First-principles data

Q: What does r2SCAN meta-GGA give for the (001) surface plane of BaMn$_{2}$Sn$_{2}$ (I4/mmm, tetragonal) (outermost layer a half layer of Ba, subsurface Sn)?
A: The specific surface energy is 0.8 J m-2.

Q: What does r2SCAN meta-GGA give for the (011) surface plane of Ti$_{3}$NiIr$_{2}$GaAl$_{2}$ (Amm2, orthorhombic) (outermost layer a half layer of Ga, subsurface TiNiAl)?
A: The work function φ is 4.5 eV.

Task: estimate the r2SCAN meta-GGA result for the (111) surface plane of Sc$_{4}$PSe$_{2}$S (P2/m, monoclinic) (outermost layer Sc$_{4}$PSe$_{2}$S, subsurface Sc$_{4}$PSe$_{2}$S).
Answer: tensile surface stress τ averaged over in-plane directions 1.8 N/m

Q: What does r2SCAN meta-GGA give for the (10-11) surface of Sr3CoIrO6 (R-3c) (ending in O over SrCo, from the bulk band edges)?
A: The E$_{vac}$ − E$_{VBM}$ is 3.2 eV.